Formula, System, Functional, Remark, Result
P63/mmc TlInS2(0001) on Ibam Ba2ZnAs2(110), -, r2SCAN+rVV10, -, work of separation 0.77 J/m²; shortest distance across 3.08 Å; interface dipole 1.04 eV
Pt_Ti at the C49-TiSi₂(010)/Si₀.₅Ge₀.₅(001) interface, areal density 1.62 × 10¹⁴ cm⁻², r2SCAN meta-GGA, another sort of site lies lower; an idealized interface; this method failed its lab check, segregation energy (from the interior of C49-TiSi2) -2.37 eV
interface between Pb(111) and Sn-terminated SrSnO₃(010) (orthorhombic perovskite type), -, r2SCAN+rVV10, -, spacing 2.43 Å
triclinic Mg₂V₂O₇(001)/cubic PbS(110) heterostructure, -, r2SCAN+rVV10 with HSE06 band edges, -, valence offset (film less substrate) -3.58 eV
orthorhombic CaAg(111) on an orthorhombic Ni₂Si(001) substrate, -, r2SCAN+rVV10, -, work of separation 2.59 J/m²; shortest distance across 2.59 Å; contact potential -1.56 eV
interface between Cu₃Au(111) and BaWO₄(101) (scheelite type), -, r2SCAN+rVV10, -, spacing 2.54 Å
Pm-3m Ni3Si(100) on I4mm BaSrTi2O6(110) [perovskite (100)], -, r2SCAN+rVV10, -, shortest distance across 1.90 Å; interface dipole 0.60 eV
Pm-3m LaPb3(100) on I-42m Zr3GeO8(001), -, r2SCAN+rVV10 with HSE06 band edges, this method failed a lab check: a barrier's change between two metals on one substrate, electron barrier 2.20 eV; hole barrier 3.51 eV
R-3c Ti2O3(01-12) on Pca21 HfO2(210), -, r2SCAN+rVV10, this method failed a lab check: work of separation, work of separation 2.06 J/m²
orthorhombic ScGe(111) on top of trigonal ZrSe₂(0001), -, r2SCAN+rVV10 with HSE06 band edges, this method failed a lab check: a barrier's change between two metals on one substrate, electron barrier 0.16 eV; hole barrier 0.69 eV
Rh₂Si/BAs(001) Schottky junction, -, r2SCAN with HSE06 band edges, this method failed a lab check: a barrier's change between two contacts on one III–V crystal; this method failed a lab check: a barrier's change between two nitrides or other such compounds on Si or Ge, electron barrier 1.52 eV; hole barrier 0.24 eV
monolayer ZrS3 on Pt(110), -, r2SCAN+rVV10, the sheet didn't stay whole, unrelaxed work of separation 2.326 J/m²; spacing 1.977 Å; work function of the contact 5.375 eV; change of vacuum level on adding the sheet -0.365 eV
VCo₂Ga/β-Ga₂O₃(100) Schottky junction, -, r2SCAN with HSE06 band edges, this method failed its lab check, electron barrier 0.51 eV; hole barrier 3.68 eV
I-42d CdSiAs2(110) on I-42d MgGeP2(110), -, r2SCAN+rVV10, -, work of separation 1.72 J/m²; shortest distance across 2.24 Å; interface dipole 0.09 eV
interface between CuPd(110) and RuO₂(101) (rutile type), -, r2SCAN+rVV10, -, work of separation 1.90 J/m²; work of adhesion (at most twice the metal's surface energy) 1.90 J/m²; contact angle 92 degrees; spacing 1.71 Å
pyrochlore-type La₂Zr₂O₇(110) on a face-centered cubic Pt(110) substrate, -, r2SCAN+rVV10, this method missed its lab check, electronic permittivity of the film along the normal 4.48
Pbca HfO2(011) on monolayer WSe2, -, r2SCAN+rVV10, this method missed its lab check, static permittivity of the film's bulk crystal along the normal 19.6; electronic permittivity of the film's bulk crystal along the normal 4.79
amorphous Ti₀.₈La₀.₂O₁.₉/4H-SiC, -, r2SCAN with hybrid band edges, a learned potential made the glass; this method failed a lab check: barrier for electrons, electron barrier -0.275 eV
InGaP (In fraction 0.6875)/InGaP (In fraction 0.9375) heterostructure (substrate: InP(001)), -, HSE06 with spin–orbit coupling, -, electron barrier from the first layer into the second -0.075 eV; hole barrier from the first layer into the second 0.110 eV; calculated first layer's gap 1.329 eV; calculated second layer's gap 1.365 eV
hexagonal YGa₂(10-11) on a hexagonal Zr(0001) substrate, -, r2SCAN+rVV10, -, work of separation 2.85 J/m²; shortest distance across 2.80 Å; contact potential -0.26 eV
Au5Sn on InGaAs2(001), -, r2SCAN meta-GGA, -, interface energy 0.17 J/m²
orthorhombic CuSe₂(101) on a zircon-type HfSiO₄(100) substrate, -, r2SCAN+rVV10, this method failed a lab check: work of separation, work of separation 0.59 J/m²
Cmmm BiTi8O7(010) on P63/mmc Ti2AlC(0001), -, r2SCAN+rVV10, -, work of separation 3.41 J/m²; shortest distance across 2.34 Å; contact potential -1.63 eV
Fm-3m TiN(100) on I4/mmm ZrAl3(001), -, r2SCAN+rVV10, -, work of separation 1.68 J/m²; shortest distance across 2.16 Å; contact potential -1.45 eV
NiAl(110)/InSe monolayer, -, r2SCAN+rVV10 with HSE06 band edges, "this method failed a lab check: a barrier's change between two contacts, against spectra", electron barrier 0.491 eV; hole barrier 1.921 eV
"tetragonal ZnSnP₂(100)/cubic InP(100) heterostructure, coincidence cell 2", -, r2SCAN+rVV10 with dielectric-dependent hybrid r2SCAN band edges, not checked against measurements, valence offset (film less substrate) 0.23 eV; conduction offset (film less substrate) 0.48 eV
S_Si at the B-type CoSi₂/Si(111) interface, areal density 1.95 × 10¹⁴ cm⁻², r2SCAN meta-GGA, the contact is strongly strained; a lone dopant may differ; an idealized interface; this method failed its lab check, "energy relative to the main interface site (in place of Si, in the interior of Si) 1.59 eV; energy relative to the main interface site (in place of Si, in the sixth atomic layer of Si) 1.91 eV; energy relative to the main interface site (in place of Si, in the third atomic layer of Si) 1.76 eV; energy relative to the main interface site (in place of Si, in the second atomic layer of Si) 0.00 eV; energy relative to the main interface site (in place of Si, in the first atomic layer of Si) 1.35 eV; energy relative to the main interface site (in place of Si, in the first atomic layer of CoSi2) 1.12 eV"
cubic HoTe(100) on an orthorhombic GeS(100) substrate, -, r2SCAN+rVV10, -, shortest distance across 2.70 Å; interface dipole -0.49 eV
interface between Pt(001) and SrO(001) (rock salt type), -, r2SCAN+rVV10, -, spacing 2.48 Å
ZrZn on 4H-SiC(000-1), -, r2SCAN meta-GGA, -, interface energy 1.69 J/m²
monoclinic CoGe(100) on a monoclinic MgWO₄(110) substrate, -, r2SCAN+rVV10, this method failed a lab check: work of separation, work of separation 0.94 J/m²
Rh(100)/PtSe₂ monolayer, -, r2SCAN+rVV10, -, unrelaxed work of separation 2.003 J/m²; spacing 2.159 Å; work function of the contact 5.208 eV; change of vacuum level on adding the sheet -0.140 eV